Calculated properties

Crystal  Symmetry  Theory  Density ρ [g/cc]
Ba$_{2}$ZrW$_{2}$N$_{6}$  #166  r2SCAN meta-GGA  6.87
PrGa$_{6}$  #125  r2SCAN meta-GGA  6.68